Computed values

crystal, space group, theory, result
Sr2ScAlS5, Cmc21, r²SCAN+SOC, spin-splitting energy ΔE (VB) 0.00 meV; CB spin splitting 0.00 meV
PaRbCs2O4, P2/m, r²SCAN+SOC, spin-splitting energy ΔE (VB) 0.00 meV; valence-band spin-splitting constant 0.00 eV Å; CB spin splitting 0.00 meV; conduction-band spin-splitting constant α 0.00 eV Å
LiHgPO4, P-421m, r²SCAN+SOC, spin-splitting energy ΔE (VB) 39 meV; valence-band spin-splitting constant 0.55 eV Å; CB spin splitting 0.00 meV
CuYFr2Br6, Fm-3m, r²SCAN+SOC, spin-splitting energy ΔE (VB) 0.00 meV; valence-band spin-splitting constant 0.00 eV Å; CB spin splitting 0.00 meV; conduction-band spin-splitting constant α 0.00 eV Å
NaSn4P3O12, R3c, r²SCAN+SOC, spin-splitting energy ΔE (VB) 0.00 meV; CB spin splitting 51 meV
InBiSrBaO6, P42/nnm, r²SCAN+SOC, spin-splitting energy ΔE (VB) 0.00 meV; valence-band spin-splitting constant 0.00 eV Å; CB spin splitting 0.00 meV; conduction-band spin-splitting constant α 0.00 eV Å
PbBaCs2Sb2, Pmc21, r²SCAN+SOC, spin-splitting energy ΔE (VB) 180 meV; CB spin splitting 92 meV
Ag4BaS3, Cmcm, r²SCAN+SOC, spin-splitting energy ΔE (VB) 0.00 meV; valence-band spin-splitting constant 0.00 eV Å; CB spin splitting 0.00 meV; conduction-band spin-splitting constant α 0.00 eV Å
C12H10N2O3, P-1, r²SCAN+SOC, spin-splitting energy ΔE (VB) 0.00 meV; valence-band spin-splitting constant 0.00 eV Å; CB spin splitting 0.00 meV; conduction-band spin-splitting constant α 0.00 eV Å
silicon diphosphate, P-1, r²SCAN+SOC, spin-splitting energy ΔE (VB) 0.00 meV; valence-band spin-splitting constant 0.00 eV Å; CB spin splitting 0.00 meV; conduction-band spin-splitting constant α 0.00 eV Å
PdTeO4, C2/c, r²SCAN+SOC, spin-splitting energy ΔE (VB) 0.00 meV; valence-band spin-splitting constant 0.00 eV Å; CB spin splitting 0.00 meV; conduction-band spin-splitting constant α 0.00 eV Å
SnBi2CaO8, Cmmm, r²SCAN+SOC, spin-splitting energy ΔE (VB) 0.00 meV; valence-band spin-splitting constant 0.00 eV Å; CB spin splitting 0.00 meV; conduction-band spin-splitting constant α 0.00 eV Å